Computed values

r²SCAN with HSE06 band edges run on InAl3As4 in P-43m, Au on In's site, an ordered alloy (remark: a lower state may be missing) finished: highest stable charge = 1 e
DD-PBE0 on HSE06 geometries run on tetragonal ZrSiO4 in No. 141, O-site F paired with O-site N, charge +1, spin 1/2, about Cs symmetry, nucleus: N with 1 Si at 1.74 Å and 2 Zr at 2.22 to 2.30 Å, part of the defect and with the most spin finished: isotropic ¹⁴N hyperfine coupling a = 23.1 MHz, axial ¹⁴N hyperfine coupling b (A∥ = a + 2b) = 39.0 MHz, quadrupole coupling eQVzz/h of ¹⁴N = 5.69 MHz, net spin on the atom (in its Voronoi cell) = 0.875 electrons
optB88-vdW//rev-vdW-DF2 run on dissociation step *CCCH2CH2CH(O)CO → *CCCH2CH2CHO + *CO on the (100) facet of Ir (remark: not checked against measurements) finished: reaction energy (each species adsorbed separately) = -1.02 eV
rev-vdW-DF2//r²SCAN+rVV10 run on (2×1) Si(100) with one hydrogen atom chemisorbed on each atom of the surface dimers, etch step H2O2(g) → H2O (near the surface, with no covalent bond to it) + O (on the site's neighbour Si and a further Si), with the surface's Si-Si parted (the first reaction of H2O2 near the Si-Si back bond of (*Si)2(*SiH)SiH; biaxially strained by -2%), 1.14 nm² supercell (remark: r2SCAN+rVV10 missed its lab check on barriers; a structure isn't fully relaxed; another bond may react more easily) finished: reverse barrier = 2.80 eV
DFT (PBEsol) run on alpha-cristobalite SiO2 (101) surface carrying 4.9 × 10¹⁴ single silanols/cm², band of the symmetric C-H stretch of CH3 bonded to Si (3 modes per cell) at the reacting site before the step O-SiMe3* + BCl3 → O-BCl2* + SiMe3Cl (earlier: SiMe3(NMe2) binds at O-H and loses NMe2 as HNMe2), 1.6 nm² supercell (remark: not checked against measurements; rough, from few k-points) finished: infrared intensity (per cell, summed over both in-plane directions) = 7.0 km/mol
rev-vdW-DF2 run on bond scission in Rh(CH2CHCH2)(CO)2* to give Rh(CO)2* and CH2CHCH2* on Rh(211) with a pre-existing NH adlayer of density 7.5 nm⁻², 1.07 nm² surface supercell (remark: the layer rearranges into a higher form than its reference, and a lower one may exist) finished: Rh-C distance in the transition state (breaking bond) = 2.53 Å, magnitude of the transition state's imaginary frequency (rigid slab) = 102 cm-1, net Bader charge on the adsorbate in the transition state = -0.50 e, zero-point correction to the forward barrier = -0.01 eV
RPBE run on Au_3 on F-terminated TiN(111), F filling every site of the next N layer, before reaction with the surface (remark: the same calculation in r2SCAN+rVV10 missed its lab check; rests on an intact structure that is metastable against reacting with the surface; an idealized termination) finished: energy of the heaped or upright form less the flat-lying form = 0.28 eV
DLPNO-CCSD(T)/CBS//B3LYP-D4 plus ωB97M-V/SMD solvation with no outer waters and a literature proton hydration energy run on aqueous half-reaction [GeCl2(OH)2(H2O)] + 2 e⁻ ⇌ [GeCl2(OH)2]²⁻ + H2O (remark: the same calculation in ωB97M-V/SMD missed its lab check; the method's mean absolute error on like measurements is 0.29 V) finished: standard reduction potential vs SHE = -0.39 V
HSE06 ΔSCF on r²SCAN+rVV10 geometries run on clean 4H-SiC (11-20), C atom (bonded to 2 H, C and S) of intact adsorbed EtSH, surface coverage 0.93 nm⁻² (remark: not checked against measurements; at best metastable, as a reacted form is lower; less sure, as electrons probably drifted into a level that the hole pulls down) finished: core-level C 1s binding-energy shift (relative to C bonded to 2 H, C and S in gaseous EtSH) = -0.25 eV
B3LYP-D4/C-PCM run on second intermediate species in Si–N bond rupture through attack of H2PO4⁻ on Si(OH)F2-NHSiH3 (a molecular model of silicon nitride) in aqueous medium, 3 further explicit waters, etchant at 1 mol/L, associative path; at this point: adduct finished: Si-N distance (bond to the leaving group) = 1.956 Å
hybrid DFT (HSE06) run on H interstitial near the amorphous Al2O3/bixbyite In2O3(001) interface, 2.3 Å into the bixbyite In2O3 from interface 1, bonded to 1 O at charge +1, bonded to 2 In at charge -1, Fermi level at the VBM of bixbyite In2O3, against H2 molecules (remark: one site in one model; not checked against measurements) finished: formation energy (charge +1) = -2.78 eV, formation energy (charge 0) = 2.63 eV
r²SCAN molecular dynamics run on Ru(0001), with a quarter layer of O in hcp hollows (2×2), recoil ejection of Ru from the surface, 0 K, 1.01 nm² cell, one trajectory: Ru kicked outward along the normal with 8.108 eV, 9 Ru-Ru bonds to the surface, 1.23 Å below the topmost atom finished: gain in potential energy (at 14.69 fs) = 1.10 eV, gain in potential energy (at 27.32 fs) = 1.96 eV, gain in potential energy (at 43.9 fs) = 3.22 eV, gain in potential energy (at 61.88 fs) = 4.57 eV, gain in potential energy (at 82.88 fs) = 5.81 eV, gain in potential energy (at 109.87 fs) = 6.60 eV
r²SCAN+rVV10 run on ZrCp(NMe2)3 adsorbed on amorphous HfO2 with 6.7 F per nm², molecular adsorbate, areal density 0.84 nm⁻² (remark: one small patch, and a learned potential made the glass; the surface is metastable, as it has a lower form) finished: net Bader charge on the adsorbate = 0.20 e, vacuum level shift on adsorption = -1.35 eV
DD-PBE0 on HSE06 geometries run on GaN, Ga-site Au, charge -1, spin 1/2, about C3v symmetry, nucleus: Ga with 4 N at 1.88 to 1.96 Å, 3.21 Å from the atom with the most spin, mean of 6 alike finished: quadrupole coupling eQVzz/h of ⁶⁹Ga = -17.2 MHz, net spin on the atom (in its Voronoi cell) = -0.001 electrons
ωB97M-V/C-PCM//B3LYP-D4 run on cleavage of the Al–As bond by HCl in water for the AlCl2(H2O)-AsH2 cluster model of AlAs, 3 extra explicit H2O, [preassociated etchant] = 1 M, via initial coordination of the entering group to the metal (remark: this method missed its lab check; the change with temperature is unreliable; the metal has fewer neighbors than in many solids, so may react far more easily than its film; the metal may hold too few waters; ωB97M-V's barriers on metals are below measured ones) finished: log10 of the Eyring rate per bond in s⁻¹ (80 °C, 1 mol/L of preassociated etchant) = 6.0
DFT (r2SCAN) run on interstitial H in amorphous In-Sc oxide (In:Sc = 5:1), charge -1, as a hydroxyl whose O is bonded to In at 2.16 Å, In at 2.28 Å, Sc at 2.33 Å, with the next O 2.02 Å from H (remark: a learned potential made the glass; this method's wavenumbers just missed their lab check) finished: harmonic O-H stretch wavenumber = 3366 cm-1, O-H bond length = 0.986 Å, Bader charge of H = 0.60 e